DFT results

Q: What does r2SCAN+rVV10 give for the (100) surface plane of Cu2HgSiTe2Se2 (C2, monoclinic)?
A: The surface energy is 0.42 J m⁻².

Q: What does r2SCAN give for the (010) surface plane of Pd9Si2 (Pnma, orthorhombic)?
A: The surface energy is 1.50 J m⁻².

Q: What does r2SCAN give for the (110) surface plane of Mn3Co4Ge6 (Cmm2, orthorhombic)?
A: The surface energy is 1.28 J m⁻².

Task: estimate the r2SCAN result for the (001) surface of Li3LaPt2 (C2/m).
Answer: surface energy 0.56 J m⁻²